First-principles data

| Formula | Symmetry | Case | Method | Result |
|---|---|---|---|---|
| CdZnTe2 | Cm | - | r2SCAN with spin–orbit coupling | intrinsic conductivity per unit relaxation time (σ/τ) along the best-conducting principal axis at T = 600 K 2.8e-05 ×10¹⁸ per Ω m s; intrinsic conductivity per unit relaxation time (σ/τ) along the best-conducting principal axis at T = 900 K 0.0025 ×10¹⁸ per Ω m s; undoped σ/τ along the second-best conducting axis at 600 K 2.7e-05 ×10¹⁸ per Ω m s; undoped σ/τ along the second-best conducting axis at 900 K 0.0025 ×10¹⁸ per Ω m s; undoped σ/τ along the least conducting axis at 600 K 2.7e-05 ×10¹⁸ per Ω m s; undoped σ/τ along the least conducting axis at 900 K 0.0024 ×10¹⁸ per Ω m s |
| Zn2WO4 (zinc tungsten oxide) | C2/c | - | r2SCAN+U | constant-volume specific heat capacity at 298 K 0.362 J g⁻¹ K⁻¹ |
| intermetallic BaAuSn3 | I4mm | - | PBEsol with spin–orbit coupling | electron–phonon mass-enhancement parameter λ 0.33; percentage of the electron-phonon coupling constant λ from the three lowest branches 34 %; superconducting transition temperature 0.00 K; superconducting Tc from anisotropic theory 0.00 K; phonon-enhanced Sommerfeld coefficient 3.8 mJ/(K² mol of formula units); electronic density of states N(EF) for both spin directions 0.25 per eV per atom |
| TaON | C2/m | - | DFT (r2SCAN) | r.m.s. amplitude of vibration of tantalum parallel to the a axis at 298 K 0.057 Å; rms displacement u_rms of Ta along [010] at T = 298 K 0.055 Å; root mean square atomic displacement (Ta, ∥ c, 298 K) 0.058 Å; r.m.s. amplitude of vibration of oxygen parallel to the a axis at 298 K 0.100 Å; rms displacement u_rms of O along [010] at T = 298 K 0.085 Å; root mean square atomic displacement (O, ∥ c, 298 K) 0.078 Å |
| SnIn5Sb3Te | P1 | - | HSE06 with spin–orbit coupling | undoped Seebeck coefficient along the best-conducting direction at 300 K -166 μV/K; undoped Seebeck coefficient along the best-conducting direction at 600 K -99 μV/K; undoped Seebeck coefficient along the best-conducting direction at 900 K -80 μV/K; undoped Seebeck coefficient along the second-best conducting direction at 300 K -180 μV/K; undoped Seebeck coefficient along the second-best conducting direction at 600 K -104 μV/K; undoped Seebeck coefficient along the second-best conducting direction at 900 K -85 μV/K |
| Sr7Hf(BO3)6 | R-3 | Sr 3d5/2 core level | hybrid DFT (HSE06) | BE relative to the VBM 129.72 eV |
| Mg3ZnSe4 (magnesium zinc selenide) | P-43m | CB electrons | r2SCAN with spin–orbit coupling | S (300 K, doping 1e+18 cm⁻³) -289 μV/K; S (300 K, doping 1e+19 cm⁻³) -117 μV/K; S (300 K, doping 1e+20 cm⁻³) -31 μV/K |
| Rb2CuVS4 | Fddd | - | r2SCAN+rVV10 | convex hull distance ΔE_hull 0.0 meV per atom; cohesive energy per atom 4.09 eV/atom; crystallographic density Dx 3.32 g/cm^3 |
| Cu2SiO3 | Cmc21 | CB electrons | HSE06 with spin–orbit coupling | S (300 K, doping 1e+18 cm⁻³) -458 μV/K; S (300 K, doping 1e+19 cm⁻³) -264 μV/K; S (300 K, doping 1e+20 cm⁻³) -96 μV/K; S (300 K, doping 1e+21 cm⁻³) -24 μV/K |
| MgZnTe2 (magnesium zinc telluride) | Pmn21 | mobile holes (h⁺) | HSE06 with spin–orbit coupling | peak relaxation-time-normalized power factor at 300 K 5.9 ×10¹⁰ W/(m K² s); peak relaxation-time-normalized power factor at 600 K 17 ×10¹⁰ W/(m K² s); peak relaxation-time-normalized power factor at 900 K 29 ×10¹⁰ W/(m K² s) |
| La3AuO6 (lanthanum gold oxide) | P2/m | - | DFT (r2SCAN) | static εr 18.3 |
| Ni2Zn3Ge (nickel zinc germanide) | Fd-3m | - | DFT (r2SCAN) | Drude plasma frequency 4.8 eV; RMS Fermi speed 0.62 ×10⁶ m/s; electronic density of states N(EF) for both spin directions 0.31 per eV per atom; electron–phonon mass-enhancement parameter λ 0.33; electron-phonon coupling parameter for transport 0.34; λtr-weighted median phonon energy 15 meV |